* Ba3ZrTiSnO9 in Amm2: r²SCAN (remark: doubtful: it includes the strain energy of another functional's geometry) formation energy -3.17 eV/atom
* TiCrO4 in Cmmm: WC magnetic moment 0.33 μB/atom
* MnFe2NiB2 in Fmm2: r²SCAN density of states within about 0.4 eV of the Fermi level 0.483 states/eV per atom, spin polarisation near the Fermi level -25.39 %, largest spin moment on one atom 2.856 μB
* TaNbN2 in P-6m2: r²SCAN lattice constant a 2.960 Å, lattice constant c 5.603 Å
* HfZr3O8 in Pmm2, neutral Hf-on-Zr antisite (site 2 of 2), 24-atom cell: HSE06@PBE computed widest gap near the Fermi level 6.216 eV, computed gap between filled and empty levels 6.216 eV
* ordered Ta0.5Nb0.5As0.5P0.5 in Imm2: PET-OMAD-S (machine-learned potential) bulk modulus 180 GPa
* NbSiC2 in P3m1, Sc atom occupying a Nb lattice site (site 2 of 2), substituted fraction x = 1/8: LDA density of states within about 0.4 eV of the Fermi level 0.330 states/eV per atom
* VMoB4 in Pmmm, neutral V vacancy, 24-atom cell: LDA density of states within about 0.4 eV of the Fermi level 0.358 states/eV per atom
* FeMoAs2 in Pmn21, (100) surface plane, 6.7-Å-thick slab: GGA-PBE magnetic moment 0.64 μB/atom
* PbSiGe2 in P1: r²SCAN lattice constant a 4.159 Å, lattice constant b 7.218 Å, lattice constant c 7.321 Å
* antifluorite Na2Te, (110) surface plane, 15.5-Å-thick slab: LDA ionization potential 4.88 eV
* Ni2In3 in P-3m1, (0001) surface plane, 16.1-Å-thick slab: GGA-PBEsol computed band gap 0.00 eV
* Ti2InN MAX phase, C atom occupying a N lattice site, substituted fraction x = 1/8: GGA-PBE density of states within about 0.4 eV of the Fermi level 0.494 states/eV per atom
* Na3PSe4 in P-421c: GGA-PBEsol (remark: doubtful) static dielectric constant 10.5
* WMoC in P3m1, (11-20) surface plane, 6.1-Å-thick slab: vdW-DF (remark: doubtful: it includes the strain energy of another functional's geometry) surface energy 2.97 J/m2
* ordered W0.5Mo0.5S0.5Te1.5 in P3m1, neutral vacancy on the Te sublattice (site 3 of 3), relative to the pure elements, supercell of 24 atoms: rVV10 formation energy 2.52 eV